First-principles data

Task: estimate the r²SCAN + T-matrix result for Pt_Si in 4H-CSi (4H polytype, hexagonal (h) Si site, charge -1, 3 unpaired electrons) (remark: not checked against measurements; the defect's scattering is probably a little low; a weak resonance can come from the cell's size; leaves out scattering by the defect's spin or reorientation).
Answer: frequency of resonant phonon scattering 3.0 THz